adsorbed CH₄ on Mo(321) by rev-vdW-DF2 -> r_max(C–H), adsorbate-internal bonds 1.11 Å
CH₃OH on EtCp-precovered Ru(0001) (1.9 EtCp/nm²), slab cell with a surface area of 1.59 nm² by rev-vdW-DF2 -> r_max(C–H), adsorbate-internal bonds 1.11 Å, C-O bond length of the adsorbed species 1.43 Å, O-H bond length of the adsorbed species 0.99 Å
Al(CH3CH(CH2)CH3)2(CH2CHCH2) adsorbed on Al/Ir-terminated IrAl(110) by rev-vdW-DF2 (remark: a pose with a barely broken bond is lower; some starts fell apart, so it may be short-lived) -> r_max(C–H), adsorbate-internal bonds 1.18 Å
adsorbed CH₄ on Rh(211) by rev-vdW-DF2 -> r_max(C–H), adsorbate-internal bonds 1.12 Å